r²SCAN gives a F–Si defect pair (F(i)–Si(Hf)) in monoclinic hafnium oxide (charge -1, C1 symmetry, atom: the defect's Si, with 1 F, 3 O and 1 Hf as neighbours) an on-site force constant (stiffest axis, with all other atoms held) of 63.5 eV/Å², an on-site force constant (middle axis, with all other atoms held) of 52.9 eV/Å² and an on-site force constant (softest axis, with all other atoms held) of 41.7 eV/Å².